[PBEsol] AlZrCN (R3m, No. 160): DOS within ~0.2 eV of EF = 0.057 states/eV per atom, Voigt–Reuss–Hill shear modulus = 102.3 GPa, VRH-averaged elastic modulus E = 266.5 GPa, elastic tensor component C11 = 451.9 GPa, elastic tensor component C12 = 133.8 GPa, elastic tensor component C13 = 101.0 GPa